non-crystalline SiO$_2$ with 4.1 surface OH groups per square nanometer, reaction O-H* + AlEt3 → O-AlEt2* + C2H6 (AlEt3 = triethylaluminium), 1.45 nm² periodic slab, gas held at 10 Pa; transition-state theory on optB88-vdW//r²SCAN+rVV10 (remark: r2SCAN+rVV10 missed its lab check on sticking probabilities; one patch of a glass that a learned potential made; the slab has a lower form); activation energy of the reaction from the adsorbed state, from the local Arrhenius slope at 250 °C 0.05 eV; log10 k$_{fwd}$ (k$_{fwd}$ in s⁻¹, adsorbed reactant) at 250 °C 12.9; log k$_b$ (base 10, backward reaction, s⁻¹) at 250 °C -6.5; log10 of the reaction probability per surface collision at 250 °C 0.0
amorphous Si3N4 with 4.3 NH2 and 4.3 NH per nm², reaction [C5H7O2]* + HfI4 → I* + [C5H7O2]HfI3 at a full inhibitor layer of acetylacetone (enol) (bound by Hacac + NH2* → C5H7O2* + NH3; 3.4 per nm²), less one molecule per cell,, 1.16 nm² cell, gas at 10 Pa; transition-state theory on rev-vdW-DF2//r²SCAN+rVV10 (remark: not checked against measurements; its edge-sharing tetrahedra may be unusually reactive; one patch of a glass that a learned potential made; the slab has a lower form; with estimated vibrations); activation energy of the reaction from the adsorbed state, from the local Arrhenius slope at 250 °C 2.12 eV; log10 k$_{fwd}$ (k$_{fwd}$ in s⁻¹, adsorbed reactant) at 250 °C -7.3; log k$_b$ (base 10, backward reaction, s⁻¹) at 250 °C -5.0; −k$_B$ d ln k$_{des}$/d(1/T) of the gaseous product at 250 °C 0.70 eV; lg(k$_{des}$/s⁻¹) for gaseous product desorption, T = 250 °C 12.9; log10 of the reaction probability per surface collision at 250 °C -12.1